compound  space group  case  functional  calculated band gap [eV]  experimental value
GeN4Si2  P21/m  -  HSE06@PBE  5.00  -
Cu3PS4  Pm  -  MS2  0.00  -
ordered Hf0.5Ti0.5O2  Cmmm  -  HSE06  3.75  Hf0.5Ti0.5O2 (orthorhombic, Pbcn): optical gap 3.42 eV (film, annealed, indirect allowed transition, XPS Hf:Ti 0.38:0.62, optical absorption)
CdMg2O3  Immm  -  HSE06@PBE  3.22  -
BH4Na  P42/nmc  started as P-421c  GW (G0W0 from PBEsol)  9.06  -
HfO6Sc2Sr  R32  -  PBE  2.86  -
WMo3  P2/m  +3% uniaxial strain along [100]  rVV10  0.00  -
ordered W0.5Mo0.5O3  Cmm2  -3% uniaxial strain along [001]  WC  1.48  -
AlIn5Pt3  P3m1  -1% uniaxial strain along [0001]  PBEsol  0.00  -
ordered MgS0.5Te0.5  P3m1  +1% biaxial strain in the (0001) plane  PBEsol  1.62  -
CdNiCl4  C2/m  +2.4% uniaxial strain along [010], other dimensions held  rVV10  1.29  -
CNNbZr  P4/mmm  +0.5% biaxial strain in the (001) plane  PBE  0.00  -
AlFH2  P4/mmm  on the lattice of GaH2F  SCAN  2.37  -
BrCo2N  P3m1  -  r²SCAN  0.00  -
Ag3Ni3Sn2  Pm  +3.6% biaxial strain in the (001) plane, other dimensions held  PBE  0.00  -
Mo3Mn3IrPt  Pm  +1.5% biaxial strain in the (001) plane  vdW-DF-C09  0.00  -